Relaxed structures from a DFT study of these cases:
- a Si dangling bond (backed by three Si, a centre of the Pb family) with Sb in place of the Si near the interface of SiO2 on Si0.75Ge0.25(110) strained to Si
- a Si dangling bond (backed by three Si, a centre of the Pb family) near the interface of SiO2 on Si0.75Ge0.25(110) strained to Si

They can include metastable forms and reference structures, such as a clean host or a free molecule. Learned potentials proposed many of the starting structures, and made any amorphous part.

A periodic cell (Ge24H5O73SbSi127), relaxed in r2SCAN:
230
Lattice="10.8886 0 0 0 11.5491 0 -0.1192 0.8476 31.2664" pbc="T T T"
Sb 3.023 9.886 0.363
Si 1.508 4.103 0.545
Si 1.465 0.358 0.611
Si 7.941 2.166 0.636
Si 7.976 6.081 0.635
Si 1.434 7.879 0.648
Si 2.857 6.038 0.675
Si 2.893 2.215 0.769
Si 6.689 4.139 0.832
Si 6.723 8.034 0.843
Si 8.073 9.943 0.803
Si 6.64 0.227 0.855
Si 0 0.305 2.504
Si 9.499 2.208 2.459
Si 0.026 4.123 2.459
Si 9.5 6.023 2.47
Ge 0.009 7.957 2.574
Si 9.537 9.929 2.618
Si 4.029 6.056 2.708
Si 4.018 9.912 2.734
Si 5.361 0.259 2.791
Si 4.044 2.184 2.784
Ge 5.403 4.128 2.804
Ge 5.409 7.996 2.8
Si 1.24 0.275 4.539
Si 8.167 2.204 4.47
Si 1.29 4.162 4.493
Si 8.206 6.04 4.499
Si 6.795 0.3 4.623
Ge 2.617 2.202 4.645
Si 2.671 6.049 4.602
Si 1.301 7.945 4.608
Ge 2.641 9.905 4.644
Ge 8.186 9.907 4.602
Si 6.853 4.132 4.658
Si 6.835 7.942 4.675
Si 10.852 0.248 6.508
Ge 9.471 2.175 6.483
Ge -0.013 4.152 6.499
Si 4.082 6.045 6.506
Si 9.501 6.086 6.47
Si -0.024 7.98 6.55
Si 5.46 0.259 6.561
Ge 4.077 2.208 6.593
Si 5.469 4.146 6.557
Si 5.436 7.973 6.57
Si 4.083 9.9 6.568
Si 9.514 9.891 6.579
Ge 8.125 6.062 8.426
Ge 1.346 0.268 8.471
Si 6.792 0.267 8.492
Si 2.704 2.22 8.534
Si 8.126 2.191 8.469
Si 1.339 4.108 8.484
Si 6.774 4.103 8.494
Ge 2.719 6.052 8.475
Si 1.338 7.996 8.478
Si 6.75 8.006 8.525
Si 2.74 9.874 8.506
Si 8.147 9.899 8.498
Si 9.489 2.188 10.396
Si -0.011 4.087 10.412
Si 4.077 6.086 10.433
Ge 9.543 6.062 10.403
Si 0.018 8.019 10.434
Si 9.514 9.9 10.415
Si -0.034 11.82 10.439
Ge 5.407 11.815 10.448
Si 4.013 2.201 10.469
Ge 5.418 4.125 10.461
Si 5.431 7.987 10.48
Si 4.036 9.863 10.474
Si 8.134 2.192 12.326
Si 2.679 2.187 12.399
Si 1.319 4.102 12.355
Si 6.782 4.094 12.417
Ge 2.678 6.065 12.356
Ge 8.136 6.053 12.39
Si 1.308 8.02 12.411
Si 6.745 7.992 12.438
Si 2.708 9.9 12.423
Ge 8.163 9.899 12.39
Si 1.344 11.806 12.362
Si 6.777 11.834 12.405
Si 4.056 2.172 14.31
Ge 9.52 2.217 14.259
Si 5.426 4.073 14.336
Si 0.009 4.152 14.302
Ge 4.1 6.066 14.337
Si 9.529 6.063 14.316
Si 5.419 11.825 14.327
Si -0.028 7.98 14.36
Si 5.427 8.033 14.398
Si 4.032 9.92 14.394
Si 9.486 9.866 14.379
Ge 0.016 11.781 14.352
Si 1.456 4.099 16.161
Ge 8.079 6.054 16.207
Si 2.777 2.167 16.268
Ge 8.201 2.193 16.278
Si 6.739 4.091 16.275
Si 2.728 6.035 16.271
Si 8.08 9.909 16.267
Si 1.352 11.848 16.343
Si 6.755 11.827 16.26
Ge 1.306 7.973 16.37
Si 6.693 8.019 16.392
Si 2.711 9.923 16.384
Si 0.188 4.194 18.078
Si 9.517 5.94 18.066
Si 4.111 2.18 18.222
Si 9.665 2.326 18.189
Si 5.44 4.109 18.245
Si 4.032 5.991 18.211
Si 9.411 9.969 18.179
Si 5.453 11.798 18.219
Si 10.666 7.974 18.261
Si -0.034 11.812 18.271
Si 5.29 7.945 18.37
Si 4.004 9.974 18.387
H 3.187 2.167 19.396
O 8.626 2.753 19.4
O 8.6 5.505 19.373
O 1.044 4.339 19.497
O 6.439 11.74 19.54
O 6.383 4.108 19.607
O 3.097 5.996 19.567
O 8.526 10.104 19.57
O 0.856 11.583 19.639
O 6.106 7.675 19.799
O 3.129 10.271 19.767
Si 7.961 4.129 19.95
Si 1.91 5.341 20.438
Si 0.279 7.926 20.543
Si 7.426 10.865 20.471
Si 1.777 10.649 20.593
O 1.008 6.548 21.024
O 1.081 9.254 21.018
H 9.843 7.963 21.192
Si 6.11 8.194 21.327
O 6.644 9.723 21.31
O 8.264 4.129 21.511
O 8.09 11.898 21.521
O 2.511 4.512 21.674
O 4.627 8.218 21.994
O 1.98 11.467 21.961
O 6.989 7.218 22.298
O 3.118 2.106 22.605
O 4.965 3.995 22.586
Si 3.37 3.698 22.745
Si 7.708 0.841 23.014
O 6.616 2.023 23.016
Si 8.733 4.605 22.961
O 9.191 6.167 23.024
Si 2.1 0.983 23.169
O 9.98 3.725 23.459
Si 8.103 7.281 23.491
O 0.722 1.695 23.638
Si 6.093 3.423 23.616
Si 4.444 8.339 23.601
O 8.419 8.875 23.665
O 9.044 1.28 23.783
O 7.381 4.379 23.848
O 7.021 11.172 23.791
O 3.202 9.282 23.975
Si 10.225 2.295 24.183
O 4.119 6.865 24.21
O 5.819 8.929 24.24
O 2.939 4.072 24.272
Si 7.226 9.718 24.415
O 2.689 11.777 24.48
H 0.356 9.216 24.829
O 0.779 10.077 24.82
Si 2.379 10.261 24.971
O 5.341 3.275 25.054
O 7.824 6.857 25.052
Si 3.894 3.809 25.564
Si 3.618 6.706 25.748
O 10.141 2.54 25.791
O 2.016 6.978 25.859
O 7.582 9.929 25.978
O 10.298 7.164 26.108
O 9.082 4.889 26.332
O 4.006 5.242 26.32
Si 8.818 6.484 26.28
H 6.676 0.727 26.473
O 3.244 2.696 26.52
O 2.846 10.002 26.507
O 4.394 7.854 26.569
Si 0.807 7.044 26.928
Si 9.469 3.445 26.953
Si 6.756 10.91 26.989
O 5.286 10.305 27.171
Si 4.072 9.276 27.274
O 8.131 2.804 27.616
O 8.155 7.05 27.637
O 1.37 1.317 27.802
O 0.878 5.762 27.883
O 0.989 8.313 27.898
Si 2.647 2.291 27.951
O 10.475 3.591 28.218
O 7.451 10.902 28.45
O 9.84 12.048 28.533
O 2.173 3.636 28.728
O 9.65 9.442 28.701
O 3.751 1.502 28.837
Si 0.791 4.471 28.827
O 3.867 8.875 28.833
O 7.426 4.959 28.932
Si 7.463 3.36 28.986
Si 7.442 6.558 28.994
Si 0.509 12.145 28.959
O 5.928 2.88 29.064
O 5.923 7.124 29.068
Si 0.321 9.19 29.059
O 1.07 10.629 29.127
Si 8.91 10.832 29.087
Si 4.778 7.979 29.838
Si 4.811 2.087 29.909
O 8.307 2.899 30.305
O 8.322 7.004 30.294
O 0.615 1.356 30.391
O 0.545 4.881 30.374
O 0.437 8.518 30.524
O 3.785 6.99 30.655
O 8.856 10.924 30.695
O 5.556 0.936 30.767
O 5.551 8.985 30.839
O 3.999 3.056 30.918
H 5.596 5.035 30.981

A periodic cell (Ge24H5O73SbSi127, charge +1, net moment 1 μB), relaxed in r2SCAN:
230
Lattice="10.8886 0 0 0 11.5491 0 -0.1192 0.8476 31.2664" pbc="T T T"
Sb 3.014 9.884 0.357
Si 1.502 4.104 0.53
Si 1.461 0.365 0.592
Si 7.937 2.164 0.622
Si 7.973 6.08 0.624
Si 1.429 7.878 0.637
Si 2.856 6.036 0.662
Si 6.633 0.227 0.845
Si 2.894 2.218 0.755
Si 6.684 4.139 0.821
Si 6.717 8.036 0.835
Si 8.07 9.942 0.789
Si 9.495 2.209 2.445
Si 0.024 4.121 2.447
Si 0.001 0.3 2.492
Si 9.495 6.025 2.461
Ge 0.006 7.955 2.567
Si 9.531 9.93 2.606
Si 4.025 6.058 2.698
Si 4.011 9.915 2.723
Si 5.358 0.257 2.785
Si 4.04 2.187 2.774
Ge 5.404 4.125 2.795
Ge 5.408 7.993 2.796
Si 1.237 0.278 4.525
Si 8.167 2.198 4.456
Si 1.285 4.165 4.479
Si 8.206 6.037 4.489
Si 6.791 0.301 4.615
Ge 2.617 2.199 4.638
Si 2.672 6.046 4.594
Si 1.295 7.946 4.599
Ge 2.64 9.899 4.642
Ge 8.187 9.904 4.593
Si 6.849 4.134 4.652
Si 6.83 7.945 4.672
Si 10.855 0.241 6.5
Ge 9.467 2.178 6.472
Ge -0.012 4.147 6.49
Si 4.077 6.047 6.5
Si 9.497 6.089 6.462
Si -0.024 7.975 6.546
Si 5.46 0.255 6.556
Ge 4.073 2.21 6.586
Si 5.47 4.141 6.55
Si 5.437 7.969 6.57
Si 4.078 9.902 6.565
Si 9.511 9.893 6.572
Ge 8.129 6.057 8.422
Ge 1.34 0.272 8.466
Si 6.789 0.269 8.487
Si 2.705 2.216 8.53
Si 8.131 2.186 8.464
Si 1.334 4.112 8.479
Si 6.773 4.105 8.488
Ge 2.721 6.048 8.472
Si 1.333 7.999 8.477
Si 6.749 8.009 8.524
Si 2.738 9.871 8.506
Si 8.15 9.895 8.496
Si 9.488 2.19 10.393
Si -0.009 4.082 10.41
Si 4.076 6.089 10.431
Ge 9.541 6.064 10.403
Si 0.019 8.015 10.437
Si 9.511 9.903 10.416
Si -0.032 11.816 10.44
Ge 5.41 11.81 10.447
Si 4.011 2.204 10.466
Ge 5.421 4.119 10.459
Si 5.434 7.984 10.481
Si 4.032 9.867 10.474
Si 8.136 2.189 12.325
Si 2.683 2.184 12.399
Si 1.319 4.103 12.354
Si 6.781 4.097 12.417
Ge 8.138 6.05 12.391
Ge 2.682 6.06 12.357
Si 1.308 8.021 12.414
Si 6.744 7.995 12.44
Si 2.71 9.897 12.427
Ge 8.165 9.896 12.392
Si 1.343 11.808 12.363
Si 6.775 11.837 12.406
Si 4.056 2.172 14.311
Ge 9.518 2.219 14.26
Si 0.011 4.149 14.302
Si 5.428 4.07 14.339
Ge 4.1 6.067 14.339
Si 9.529 6.064 14.317
Si 5.421 11.823 14.33
Si -0.025 7.977 14.363
Si 5.43 8.03 14.401
Si 4.032 9.92 14.398
Si 9.487 9.867 14.382
Ge 0.018 11.78 14.356
Si 1.456 4.099 16.161
Ge 8.08 6.051 16.208
Si 2.779 2.166 16.27
Ge 8.203 2.191 16.281
Si 6.739 4.091 16.277
Si 2.728 6.033 16.271
Si 8.083 9.907 16.27
Si 1.353 11.848 16.345
Si 6.757 11.827 16.261
Ge 1.305 7.973 16.376
Si 6.694 8.019 16.396
Si 2.712 9.921 16.386
Si 0.188 4.193 18.082
Si 9.517 5.94 18.068
Si 4.111 2.177 18.224
Si 9.666 2.325 18.194
Si 4.031 5.991 18.214
Si 9.412 9.967 18.184
Si 5.455 11.796 18.221
Si 5.438 4.107 18.251
Si 10.667 7.972 18.266
Si -0.033 11.809 18.276
Si 5.291 7.943 18.374
Si 4.006 9.972 18.39
H 3.182 2.16 19.394
O 8.62 2.752 19.394
O 8.594 5.504 19.367
O 1.047 4.337 19.495
O 6.445 11.74 19.535
O 6.381 4.107 19.609
O 3.09 6.001 19.562
O 8.524 10.101 19.569
O 0.861 11.581 19.638
O 6.107 7.675 19.798
O 3.13 10.269 19.765
Si 7.96 4.128 19.953
Si 1.911 5.34 20.441
Si 7.427 10.865 20.474
Si 0.279 7.924 20.551
Si 1.78 10.648 20.598
O 1.004 6.543 21.025
O 1.084 9.253 21.017
H 9.84 7.966 21.192
Si 6.108 8.194 21.329
O 6.639 9.723 21.306
O 8.271 4.13 21.51
O 8.092 11.899 21.518
O 2.519 4.51 21.67
O 4.624 8.217 21.991
O 1.985 11.468 21.96
O 6.99 7.218 22.294
O 3.125 2.106 22.6
O 4.971 3.997 22.585
Si 3.377 3.697 22.744
Si 7.712 0.843 23.013
O 6.621 2.025 23.013
Si 8.739 4.608 22.962
O 9.193 6.17 23.021
Si 2.107 0.986 23.168
O 9.988 3.729 23.456
Si 8.103 7.283 23.488
O 0.729 1.699 23.634
Si 6.098 3.425 23.615
Si 4.442 8.34 23.6
O 8.419 8.876 23.661
O 9.05 1.282 23.776
O 7.387 4.38 23.847
O 7.025 11.175 23.789
O 3.199 9.28 23.974
Si 10.231 2.297 24.177
O 4.122 6.865 24.21
O 5.818 8.932 24.235
O 2.943 4.072 24.269
Si 7.226 9.719 24.411
O 2.693 11.778 24.479
H 0.354 9.22 24.793
O 0.776 10.081 24.812
O 7.822 6.859 25.049
Si 2.375 10.263 24.966
O 5.346 3.278 25.054
Si 3.899 3.811 25.561
Si 3.618 6.706 25.746
O 10.144 2.54 25.786
O 2.016 6.978 25.853
O 7.577 9.928 25.977
O 10.296 7.167 26.105
O 9.084 4.891 26.328
O 4.006 5.243 26.32
Si 8.818 6.486 26.273
H 6.675 0.729 26.472
O 3.248 2.697 26.518
O 2.837 10.003 26.505
O 4.389 7.854 26.572
Si 9.47 3.446 26.943
Si 0.807 7.043 26.919
Si 6.75 10.911 26.983
O 5.279 10.31 27.168
Si 4.066 9.28 27.267
O 8.129 2.807 27.607
O 8.154 7.049 27.632
O 1.367 1.314 27.793
Si 2.643 2.289 27.943
O 0.878 5.762 27.877
O 0.991 8.31 27.896
O 10.471 3.588 28.214
O 7.443 10.898 28.448
O 9.835 12.045 28.524
O 2.169 3.631 28.729
O 9.646 9.439 28.698
O 3.741 1.498 28.838
Si 0.788 4.47 28.816
O 3.861 8.884 28.832
O 7.415 4.961 28.937
Si 0.504 12.143 28.945
Si 7.461 3.361 28.974
Si 7.44 6.56 28.985
Si 0.318 9.188 29.05
O 5.929 2.871 29.06
O 5.923 7.133 29.068
O 1.065 10.628 29.131
Si 8.904 10.83 29.076
Si 4.772 7.983 29.827
Si 4.808 2.084 29.899
O 8.305 2.9 30.298
O 8.319 7.007 30.289
O 0.608 1.356 30.38
O 0.54 4.88 30.366
O 0.433 8.515 30.519
O 3.781 6.989 30.646
O 8.854 10.926 30.688
O 5.542 0.93 30.766
O 5.534 8.987 30.844
O 4.005 3.059 30.914
H 5.586 5.033 30.976

A periodic cell (Ge24H5O73SbSi127, charge +2), relaxed in r2SCAN:
230
Lattice="10.8886 0 0 0 11.5491 0 -0.1192 0.8476 31.2664" pbc="T T T"
Sb 3.008 9.883 0.356
Si 1.497 4.104 0.521
Si 1.46 0.376 0.576
Si 7.937 2.162 0.612
Si 7.971 6.081 0.615
Si 1.425 7.878 0.628
Si 2.898 2.222 0.746
Si 2.856 6.032 0.656
Si 6.626 0.229 0.84
Si 6.683 4.141 0.814
Si 6.71 8.041 0.827
Si 8.068 9.945 0.777
Si 9.494 2.211 2.436
Si 0.024 4.12 2.44
Si 0.004 0.296 2.482
Si 9.491 6.028 2.456
Ge 0.004 7.954 2.563
Si 9.528 9.933 2.597
Si 4.023 6.062 2.694
Si 4.007 9.918 2.716
Si 5.357 0.256 2.783
Si 4.038 2.191 2.769
Ge 5.408 4.123 2.789
Ge 5.41 7.99 2.795
Si 8.17 2.193 4.447
Si 1.237 0.28 4.515
Si 1.282 4.168 4.471
Si 8.208 6.034 4.484
Si 6.789 0.302 4.612
Ge 2.619 2.196 4.635
Si 6.848 4.136 4.649
Si 2.674 6.043 4.59
Si 1.291 7.947 4.594
Ge 2.641 9.892 4.643
Ge 8.19 9.9 4.588
Si 6.828 7.948 4.672
Si 10.859 0.233 6.495
Ge 9.467 2.179 6.464
Ge -0.009 4.14 6.485
Si 5.471 4.136 6.548
Si 4.076 6.048 6.498
Si 9.495 6.089 6.458
Si -0.022 7.969 6.546
Si 5.462 0.25 6.554
Ge 4.071 2.21 6.582
Si 5.44 7.964 6.572
Si 4.076 9.903 6.565
Si 9.509 9.893 6.568
Ge 8.134 6.049 8.421
Ge 1.337 0.272 8.464
Si 6.788 0.268 8.485
Si 2.708 2.209 8.528
Si 8.136 2.177 8.462
Si 1.332 4.111 8.477
Si 6.774 4.103 8.486
Ge 2.723 6.041 8.471
Si 1.33 7.999 8.479
Si 6.749 8.008 8.525
Si 2.738 9.865 8.507
Si 8.154 9.888 8.496
Si 9.487 2.187 10.393
Si -0.007 4.074 10.411
Si 4.075 6.087 10.431
Ge 9.539 6.062 10.405
Si 0.02 8.007 10.441
Si 9.508 9.901 10.419
Si -0.029 11.808 10.442
Ge 5.413 11.802 10.449
Si 4.01 2.202 10.467
Ge 5.426 4.111 10.459
Si 5.437 7.977 10.483
Si 4.028 9.866 10.476
Si 8.139 2.182 12.327
Si 2.686 2.176 12.402
Si 1.319 4.101 12.355
Si 6.779 4.095 12.421
Ge 8.139 6.043 12.392
Ge 2.686 6.051 12.359
Si 1.308 8.018 12.418
Si 6.743 7.994 12.443
Si 2.711 9.89 12.434
Ge 8.166 9.89 12.396
Si 1.341 11.807 12.367
Si 6.772 11.837 12.41
Si 4.054 2.17 14.317
Ge 9.515 2.219 14.264
Si 0.013 4.143 14.304
Si 5.429 4.062 14.345
Ge 4.099 6.065 14.344
Si 9.527 6.062 14.319
Si 5.421 11.815 14.337
Si -0.022 7.97 14.367
Si 5.433 8.024 14.406
Si 4.03 9.917 14.405
Si 9.485 9.866 14.388
Ge 0.02 11.774 14.362
Si 1.453 4.098 16.165
Ge 8.08 6.046 16.209
Si 2.779 2.162 16.279
Ge 8.204 2.186 16.286
Si 6.736 4.09 16.284
Si 2.729 6.028 16.275
Si 8.084 9.901 16.275
Si 6.755 11.825 16.266
Ge 1.303 7.973 16.383
Si 6.693 8.017 16.402
Si 2.713 9.917 16.392
Si 1.351 11.847 16.35
Si 0.189 4.193 18.09
Si 9.516 5.942 18.072
Si 4.109 2.175 18.233
Si 9.665 2.325 18.202
Si 4.03 5.991 18.221
Si 9.412 9.966 18.192
Si 5.456 11.794 18.228
Si 5.437 4.105 18.262
Si 10.668 7.97 18.273
Si -0.033 11.807 18.284
Si 5.293 7.941 18.382
Si 4.005 9.971 18.399
H 3.176 2.151 19.399
O 8.613 2.754 19.392
O 8.588 5.505 19.361
O 1.048 4.341 19.498
O 6.452 11.742 19.532
O 6.379 4.11 19.616
O 3.085 6.006 19.561
O 8.522 10.095 19.572
O 0.866 11.582 19.638
O 6.109 7.676 19.801
O 3.127 10.265 19.767
Si 7.96 4.131 19.961
Si 1.912 5.342 20.45
Si 7.428 10.865 20.48
Si 0.279 7.926 20.564
Si 1.781 10.65 20.606
O 1.004 6.545 21.03
O 1.08 9.257 21.022
H 9.835 7.966 21.193
Si 6.106 8.195 21.334
O 6.633 9.726 21.305
O 8.287 4.135 21.511
O 8.098 11.9 21.517
O 2.525 4.511 21.671
O 4.62 8.216 21.989
O 1.99 11.474 21.962
O 6.991 7.22 22.294
O 3.135 2.108 22.599
O 4.978 4.003 22.585
Si 3.385 3.699 22.748
Si 7.719 0.85 23.013
O 6.63 2.033 23.006
Si 8.748 4.614 22.966
O 9.197 6.179 23.022
Si 2.116 0.992 23.172
O 9.998 3.738 23.46
Si 8.103 7.288 23.49
O 0.739 1.707 23.634
Si 6.106 3.429 23.614
Si 4.438 8.344 23.598
O 8.415 8.882 23.664
O 9.06 1.289 23.769
O 7.394 4.386 23.846
O 7.03 11.183 23.79
O 3.189 9.278 23.97
Si 10.24 2.302 24.175
O 4.126 6.868 24.211
O 5.812 8.944 24.228
O 2.951 4.073 24.271
Si 7.222 9.726 24.412
O 2.701 11.78 24.479
H 0.343 9.237 24.797
O 0.772 10.095 24.811
O 7.82 6.861 25.049
Si 2.372 10.265 24.963
O 5.355 3.28 25.053
Si 3.909 3.814 25.562
Si 3.624 6.707 25.747
O 10.148 2.54 25.785
O 2.022 6.977 25.855
O 7.564 9.932 25.98
O 10.298 7.166 26.102
O 9.083 4.893 26.327
O 4.015 5.246 26.322
Si 8.819 6.487 26.269
H 6.66 0.735 26.472
O 3.26 2.701 26.521
O 2.832 10.001 26.502
O 4.393 7.856 26.575
Si 9.47 3.446 26.937
Si 0.809 7.043 26.915
Si 6.739 10.917 26.984
O 5.271 10.315 27.186
Si 4.06 9.281 27.266
O 8.128 2.809 27.602
O 8.157 7.048 27.631
O 1.371 1.313 27.785
Si 2.644 2.291 27.938
O 0.878 5.765 27.878
O 0.987 8.311 27.894
O 10.468 3.587 28.213
O 7.438 10.908 28.448
O 9.835 12.048 28.515
O 2.166 3.628 28.732
O 9.642 9.442 28.701
O 3.735 1.497 28.844
Si 0.786 4.469 28.809
O 3.849 8.881 28.833
O 7.412 4.962 28.949
Si 0.504 12.143 28.933
Si 7.463 3.362 28.968
Si 7.44 6.561 28.979
Si 0.314 9.189 29.044
O 5.933 2.866 29.062
O 5.925 7.137 29.072
O 1.063 10.629 29.135
Si 8.902 10.837 29.068
Si 4.766 7.982 29.82
Si 4.807 2.084 29.894
O 8.308 2.9 30.294
O 8.319 7.014 30.287
O 0.607 1.359 30.371
O 0.536 4.878 30.363
O 0.431 8.514 30.516
O 3.78 6.983 30.644
O 8.853 10.94 30.683
O 5.53 0.926 30.77
O 5.516 8.987 30.85
O 4.012 3.065 30.914
H 5.58 5.031 30.973

A periodic cell (Ge24H5O73SbSi127), relaxed in HSE06:
230
Lattice="10.8886 0 0 0 11.5491 0 -0.1192 0.8476 31.2664" pbc="T T T"
Sb 3.024 9.883 0.391
Si 1.474 0.352 0.636
Si 1.509 4.099 0.557
Si 7.972 6.082 0.647
Si 7.94 2.171 0.66
Si 2.856 6.038 0.683
Si 1.439 7.881 0.663
Si 2.895 2.214 0.789
Si 8.061 9.945 0.812
Si 6.635 0.234 0.874
Si 6.688 4.141 0.852
Si 6.716 8.034 0.855
Si -0.002 0.305 2.517
Si 9.5 2.209 2.475
Si 0.023 4.125 2.466
Si 9.497 6.023 2.478
Ge 0.007 7.957 2.583
Si 9.535 9.931 2.62
Si 4.025 6.056 2.717
Si 5.359 0.259 2.808
Si 4.048 2.185 2.798
Ge 5.403 4.131 2.823
Ge 5.405 7.995 2.814
Si 4.017 9.913 2.752
Si 1.235 0.275 4.548
Si 8.166 2.204 4.478
Si 1.288 4.166 4.496
Si 8.208 6.041 4.505
Si 6.796 0.302 4.633
Si 2.67 6.051 4.609
Si 1.299 7.945 4.617
Ge 8.186 9.909 4.607
Ge 2.612 2.203 4.654
Si 6.858 4.134 4.672
Si 6.837 7.941 4.685
Ge 2.638 9.906 4.658
Si 10.851 0.247 6.514
Ge 9.471 2.175 6.489
Ge -0.014 4.155 6.503
Si 4.084 6.046 6.507
Si 9.502 6.09 6.472
Si 5.462 0.26 6.568
Ge 4.079 2.21 6.597
Si 5.471 4.148 6.562
Si -0.025 7.982 6.555
Si 5.437 7.974 6.575
Si 4.087 9.901 6.575
Si 9.515 9.892 6.583
Ge 8.124 6.065 8.425
Ge 1.348 0.268 8.472
Si 6.794 0.268 8.494
Si 2.704 2.223 8.536
Si 8.125 2.192 8.472
Si 1.34 4.109 8.486
Si 6.775 4.104 8.496
Ge 2.72 6.054 8.475
Si 1.34 8 8.478
Si 6.749 8.01 8.528
Si 2.743 9.874 8.508
Si 8.147 9.9 8.498
Si 9.49 2.189 10.393
Si -0.01 4.086 10.41
Si 4.08 6.09 10.43
Ge 9.547 6.065 10.398
Si 0.02 8.024 10.43
Si 9.515 9.902 10.412
Si -0.034 11.821 10.436
Ge 5.406 11.816 10.447
Si 4.012 2.203 10.468
Ge 5.417 4.126 10.46
Si 5.432 7.99 10.481
Si 4.037 9.862 10.474
Si 8.135 2.194 12.318
Si 1.321 4.102 12.349
Si 2.678 2.188 12.393
Si 6.785 4.094 12.411
Ge 2.676 6.068 12.351
Ge 8.137 6.055 12.384
Si 1.308 8.025 12.405
Si 6.746 7.994 12.436
Si 2.709 9.902 12.418
Ge 8.164 9.9 12.385
Si 1.346 11.805 12.354
Si 6.778 11.837 12.401
Ge 9.525 2.218 14.247
Si 4.058 2.171 14.296
Si 5.425 4.071 14.323
Si 0.013 4.155 14.293
Ge 4.103 6.069 14.329
Si 9.535 6.066 14.305
Ge 0.019 11.78 14.343
Si 5.42 11.827 14.319
Si -0.025 7.982 14.351
Si 5.428 8.038 14.393
Si 4.033 9.922 14.386
Si 9.487 9.864 14.374
Si 1.463 4.099 16.146
Ge 8.077 6.058 16.19
Si 6.757 11.827 16.248
Si 2.782 2.168 16.252
Ge 8.204 2.193 16.265
Si 6.744 4.09 16.251
Si 2.73 6.036 16.263
Si 8.079 9.91 16.258
Si 1.359 11.85 16.328
Ge 1.306 7.974 16.361
Si 6.69 8.023 16.388
Si 2.712 9.924 16.371
Si 9.518 5.938 18.045
Si 0.194 4.198 18.061
Si 4.12 2.18 18.198
Si 9.675 2.329 18.17
Si 5.451 4.104 18.217
Si 4.041 5.983 18.199
Si 10.656 7.976 18.245
Si 9.411 9.977 18.166
Si 5.454 11.795 18.203
Si -0.028 11.816 18.25
Si 5.283 7.946 18.365
Si 4 9.977 18.373
O 8.607 5.497 19.35
H 3.199 2.175 19.371
O 8.647 2.752 19.387
O 1.046 4.343 19.479
O 6.431 11.729 19.526
O 6.398 4.096 19.571
O 3.118 5.963 19.557
O 8.534 10.126 19.557
O 0.858 11.592 19.617
O 3.126 10.287 19.748
O 6.09 7.682 19.797
Si 7.971 4.123 19.927
Si 1.916 5.336 20.422
Si 0.285 7.927 20.521
Si 7.425 10.869 20.459
Si 1.773 10.657 20.572
O 1.029 6.557 20.991
O 1.082 9.26 20.981
H 9.86 7.955 21.189
Si 6.113 8.197 21.323
O 6.655 9.719 21.293
O 8.261 4.13 21.489
O 8.073 11.904 21.514
O 2.494 4.511 21.671
O 1.954 11.466 21.948
O 4.636 8.227 22.001
O 6.992 7.224 22.293
O 3.075 2.103 22.588
O 4.941 3.968 22.575
Si 3.346 3.687 22.738
Si 8.712 4.598 22.944
Si 7.693 0.831 23.01
O 6.602 2.011 23.022
O 9.177 6.156 23.015
Si 2.068 0.978 23.157
O 9.946 3.71 23.454
Si 8.1 7.275 23.491
O 0.691 1.684 23.635
Si 6.072 3.413 23.604
Si 4.452 8.343 23.605
O 8.423 8.865 23.666
O 9.022 1.266 23.787
O 7.352 4.381 23.816
O 7.01 11.155 23.775
O 3.225 9.302 23.976
Si 10.198 2.286 24.183
O 4.098 6.876 24.211
O 5.832 8.909 24.247
O 2.928 4.059 24.266
Si 7.232 9.71 24.41
O 2.668 11.781 24.466
H 0.39 9.188 24.824
O 0.796 10.053 24.828
O 5.33 3.275 25.045
Si 2.39 10.267 24.971
O 7.834 6.85 25.053
Si 3.885 3.806 25.556
Si 3.604 6.707 25.747
O 10.115 2.539 25.789
O 2.005 6.973 25.872
O 7.593 9.938 25.966
O 10.293 7.148 26.135
O 9.064 4.883 26.341
O 3.997 5.241 26.302
Si 8.811 6.477 26.291
H 6.662 0.724 26.465
O 3.242 2.7 26.522
O 2.871 10.016 26.503
O 4.38 7.847 26.573
Si 0.804 7.045 26.948
Si 9.465 3.445 26.961
Si 6.766 10.909 26.982
O 5.309 10.283 27.178
Si 4.083 9.273 27.276
O 8.139 2.806 27.647
O 8.14 7.041 27.644
O 1.385 1.316 27.829
O 0.888 5.78 27.918
O 0.985 8.323 27.904
Si 2.656 2.298 27.958
O 10.489 3.603 28.206
O 7.475 10.912 28.432
O 9.86 12.047 28.561
O 2.18 3.644 28.724
O 9.661 9.448 28.726
O 3.768 1.521 28.841
Si 0.799 4.474 28.835
O 3.878 8.875 28.835
Si 7.472 3.365 29.015
O 7.425 4.961 28.953
Si 7.437 6.557 29.007
Si 0.527 12.142 28.984
O 5.941 2.884 29.098
O 5.919 7.12 29.084
Si 0.33 9.195 29.074
O 1.085 10.628 29.147
Si 8.918 10.838 29.098
Si 4.776 7.978 29.847
Si 4.813 2.097 29.928
O 8.313 2.914 30.335
O 8.312 7.003 30.307
O 0.633 1.344 30.416
O 0.556 4.863 30.385
O 0.453 8.522 30.536
O 3.779 6.996 30.663
O 8.829 10.928 30.701
O 5.544 0.947 30.793
O 3.991 3.06 30.93
O 5.547 8.978 30.852
H 5.593 5.031 31.004
